Calculated properties

With r2SCAN meta-GGA, we obtain for FeCoAl2 (I4/mmm) a mean Bader basin volume (Fe) of 17.6 Å³, a mean Bader basin volume (Co) of 18.3 Å³ and a mean Bader basin volume (Al) of 5.9 Å³.

With r2SCAN meta-GGA, we obtain for MgPdIn (Pnma) an interband ε2 (3 eV) of 11 and an interband ε2 (5 eV) of 4.5.

Calculations on Ca4SnS5 (I4) with r2SCAN shifted to the HSE06 gap yield a refractive index at long wavelengths of 2.52, an electronic permittivity of 6.36, a refractive index at 589 nm of 3.03, a birefringence at long wavelengths of 0.317, a birefringence at 589 nm of 1.208 and an onset of direct absorption at 1 per μm of 2.34 eV.

Calculations on Cr7TiO12 (P1) with r2SCAN+U yield an electron mass (at 7° from [1−1−1]) of 2.3 m_e, an electron mass (at 14° from [1−11]) of 2.6 m_e and an electron mass (at 9° from [110]) of 9.6 m_e.

With r2SCAN meta-GGA, we obtain for Mo11Cr5 (Pm) a resistivity times mean free path along worst axis of 18.4 ×10⁻¹⁶ Ω m² and a spin polarisation of current of 12 %.

Calculations on BaNi3Ag2 (P6/mmm) with r2SCAN meta-GGA yield a colour CIELAB (L*) of 78, a colour CIELAB (a*) of 2, a colour CIELAB (b*) of 3 and a colour CIELAB (C*) of 4.

With r2SCAN meta-GGA, we obtain for Ra3Si6O12N2 (P-3) an electron density of states mass of 0.42 m_e, an effective density of conduction states at 300 K of 6.7e+18 per cm³, a distance to the next conduction band of 1.79 eV, a hole mass of 2.8 m_e, a hole density of states mass of 3.8 m_e and an effective density of valence states at 300 K of 1.8e+20 per cm³.

Calculations on Hf3PtCu2 (P-3m1) with r2SCAN meta-GGA yield a states at the Fermi level per eV per atom of its element (Hf 5d) of 1.16, a states at the Fermi level per eV per atom of its element (Pt 5d) of 0.35 and a states at the Fermi level per eV per atom of its element (Cu 3d) of 0.15.